| Compound | Space group | Case | Theory | Remark | Result | measured |
|---|---|---|---|---|---|---|
| CSi5N8 | I-4 | -1% uniaxial deformation along [001] | LDA | - | electron effective mass 0.55 m0 | - |
| TaAlCSi | R3m | - | SCAN | - | D(E) averaged from about 0.2 eV below to about 0.2 eV above E_F 0.247 states/eV per atom; ⟨v_F⟩ 6.682 10⁵ m/s | - |
| Ga2InP2Sb | Imm2 | - | PBE | - | VRH shear modulus G 34.35 GPa; Young's modulus E in the Hill approximation 85.63 GPa; isotropic Poisson ratio (VRH) 0.246; Vickers hardness H_V from an empirical formula 5.187 GPa; isotropic aggregate V_P 4.647 km/s; speed of sound (shear waves, polycrystal) 2.696 km/s | - |
| wurtzite AlAs | P6_3mc | fixed GaAs cell | GFN1-xTB (tight binding) | - | VRH shear modulus G 25.37 GPa; Young's modulus E in the Hill approximation 60.82 GPa; single-crystal elastic constant C11 70.43 GPa; single-crystal elastic constant C12 18.60 GPa; single-crystal elastic constant C13 9.40 GPa; single-crystal elastic constant C33 87.16 GPa | unstrained AlAs (F-43m): shear modulus = 44 GPa, Young's modulus = 116 GPa |
| Cs2LiInBr6 | Fm-3m | - | SevenNet-0 (machine-learned potential) | - | minimum optical phonon frequency ω_min at the Γ point (imaginary modes negative) 15.05 cm^-1 | - |
| SnHfMg2O6 | R3 | - | r2SCAN | - | E_form -2.87 eV per atom | - |
| MoNbTi2S8 | C2/m | - | PBEsol | - | D(E) averaged from about 0.4 eV below to about 0.4 eV above E_F 0.478 states/eV per atom | - |
| Sb4S3SeTe2 | - | nanosheet, uniaxial ΔL/L_0 = -2.4% along the in-plane direction orthogonal to a shortest lattice vector | PBEsol | - | lateral strain ε_lat (in-plane) 0.673 % | - |
| In2NAs | P-4m2 | - | PBEsol | - | density ρ 6.310 g/cm³; average nearest-neighbor distance 2.356 Å; a 3.962 Å; lattice parameter c 10.68 Å; mean N-site bond distance (CN = 4) 2.231 Å | - |
| MnPdP2O7 | C2/c | - | PBE+U | - | E_form -2.26 eV per atom | - |
| ZrTi3O8 | C2/m | at 6 GPa | PBE | - | orientationally averaged effective hole mass (harmonic average) 2.340 m0 | - |
| TiW2HfSi4 | Pm | -0.5% biaxial strain parallel to (001) | PBEsol | - | maximum first-shell Ti–neighbour separation r_max 2.702 Å; strain perpendicular to the (001) plane 0.482 % | - |
| TiGe2O6 | C222 | - | r2SCAN+rVV10 | - | E_form -2.21 eV per atom | - |
| GaInS3 | P6_3/mmc | - | r2SCAN | - | electron effective mass 0.07 m0 | - |
| AgRu | P4/mmm | - | PW91 | doubtful | net spin moment 0.21 μ_B/atom | - |
| delta-WN | P-6m2 | +3.6% uniaxial deformation along [1-100] | r2SCAN | - | minimum optical phonon frequency ω_min at the Γ point (imaginary modes negative) 430.0 cm^-1 | - |
| cubic In2O3 | - | - | r2SCAN | doubtful: two programs disagree under PBEsol | orientationally averaged effective hole mass (harmonic average) 7.218 m0 | - |
| alpha-B | R-3m | -0.8% biaxial strain in the (10-10) plane | HSE06 | - | calculated band gap 1.96 eV | unstrained B (phase not stated): band gap = 1.5 eV (approximate) |
| TiZr2NbSi4 | Pmm2 | - | PBEsol | - | D(E) averaged from about 0.2 eV below to about 0.2 eV above E_F 0.458 states/eV per atom | - |
| Al2Sc5LaO12 | Cm | - | r2SCAN | - | calculated minimum vertical band gap 4.486 eV | - |
| Cd4Se3Te | P3m1 | -1.2% biaxial strain parallel to (0001) | HSE06 | - | calculated minimum vertical band gap 0.859 eV | - |
| cadmium dolomite (CdMgC2O6) | - | - | RPBE | - | calculated band gap 3.72 eV | - |
| RbCs3Cl4 | Cmmm | +2% biaxial strain parallel to (001) | PBE | - | atomic volume 37.2 Å^3/atom | - |
| W4VC5 | P-6m2 | - | PBE | doubtful: it includes the strain energy of another functional's geometry | E_form -0.19 eV per atom | - |
| Cr3Hf4N7 | C2/m | - | HSE03 | - | maximum atom-resolved spin moment 3.284 μB | - |
| Li6F5Br | P2/m | pressurized to 4 GPa | rev-vdW-DF2 | - | calculated band gap 3.49 eV | - |
| Pb3Si5C4Ge4 | P3m1 | pressurized to 5 GPa | WC | - | calculated band gap 0.00 eV | - |
| SrBaO2 | R-3m | P2/m-ordered | PBEsol | - | E − E(R-3m ordering) 0.000 meV per atom | - |
| In2BN3 | Cmc2_1 | - | PET-OMat-S+D3(BJ) (machine-learned potential) | - | bulk modulus B_0 180 GPa | - |
| HfGeSi2O8 | Pmmm | at 20 GPa | revTPSS | - | atomic volume 8.9 Å^3/atom | - |
| TaHfSr2O6 | P4/mmm | - | PBE | - | D(E) averaged from about 0.2 eV below to about 0.2 eV above E_F 0.210 states/eV per atom | - |
| SiGe5P8 | Pm | - | PBE | - | atomic volume 23.5 Å^3/atom | - |